DFT results

CsIBr2 in R-3m by DFT-r2SCAN → I EFG V_zz 164.28 10²¹ V/m², I quadrupolar asymmetry parameter η_Q 0.00, highest ν_NQR(¹²⁷I) 819.9 MHz
YbAgSn in P-6m2 by DFT-r2SCAN → computed band gap 0.00 eV
monoclinic Cu1 I1 Te2 in P2₁/c by r2SCAN+rVV10, averaged at 300 K → average hole effective mass 2.86 m0
tetragonal Cu3 P8 Si5 in P4̄ by DFT-r2SCAN → ΔH_f -0.23 eV/atom
rhombohedral Ge3 Pb1 Te4 in R3m by DFT-HSE06 → computed minimum direct energy gap 1.11 eV
monoclinic S3 Sn2 Tl2 in C2/c by r2SCAN+rVV10 → D_calc 6.44 g/cm³, energy relative to the most stable decomposition products -9 meV atom⁻¹, energy of cohesion 3.47 eV/atom [experiment: S3 Sn2 Tl2 (monoclinic): density = 6.54 g/cm³]
rhombohedral Mg1 O3 Ti2 in R3̄m, temperature: 300 by Boltzmann equation in PET-MAD (on a structure that the potential relaxed and DFT didn't) → average κ_L at 300 K (MLIP, BTE) 27.30 W/m·K, largest principal value of the lattice thermal conductivity tensor at 300 K (machine learning interatomic potential, phonon BTE) 32.60 W/m·K, Boltzmann-transport lattice thermal conductivity κ_l along the poorest-conducting direction at 300 K from a machine-learned force field 16.8 W/m·K, MLIP-based Boltzmann-transport lattice thermal conductivity anisotropy (highest/lowest direction) at 300 K 1.93, mean lattice contribution to the thermal conductivity at 300 K with all elements monoisotopic (Boltzmann equation, machine-learnt potential) 30.10 W/m·K, average phonon linewidth-to-frequency ratio at 300 K from the Boltzmann transport equation with a machine-learned interatomic potential 0.5 %
tetragonal In2 Te1 in P4/nmm, wavelength: 800, thickness: 10 by DFT-PBEsol → lowest plasma energy E_p over electric-field directions 3.85 eV, spectral reflectance at 800 nm 69 %, LSPR quality factor −ε′/ε″ (λ = 800 nm) 0.00, L* 88, redness (a*) 0.00, yellowness (b*) 1
rhombohedral Bi1 K1 O6 Zr2 in R3 by DFT-HSE06 → computed minimum direct energy gap 4.83 eV
SrMg4Se5 in Imm2 by DFT-r2SCAN → shear elastic modulus 13 GPa, modulus of elasticity 37 GPa
monoclinic B2 Ba1 H2 O4 in C2/m by DFT-r2SCAN → atomic volume 12.3 Å3/atom
rhombohedral Sb5 Sn3 in R3̄m by DFT-r2SCAN → atomic volume 30.0 Å3/atom
NaLi4 in R-3m by DFT-r2SCAN → ΔH_f 0.04 eV/atom
rhombohedral At1 Bi1 O1 in R3̄m by r2SCAN+rVV10 → ΔH_f -0.86 eV/atom
orthorhombic Cd1 Cs1 Sc1 Se3 in Cmcm by DFT-r2SCAN → total magnetic moment per atom 0.00 μB per atom
trigonal As1 Be2 Li2 Sb1 in P3m1 by DFT-HSE06 → computed band gap 1.50 eV